Simulation summary

hybrid DFT (HSE06) predicts that Ni2LiIO6 in R3 has a theoretical max. energy gap near EF of 2.259 eV, a theoretical HOMO-LUMO energy gap ΔEHL of 2.259 eV and a maximum spin magnetic moment on a single atom of 1.706 μ_B. hybrid DFT (HSE06) predicts that a S-on-O substitution (site 2 of 3) in monoclinic double perovskite NbScSr2O6 (sublattice concentration 1/24) (remark: doubtful: the cell isn't fully relaxed) has a theoretical max. energy gap near EF of 3.913 eV and a theoretical HOMO-LUMO energy gap ΔEHL of 3.913 eV.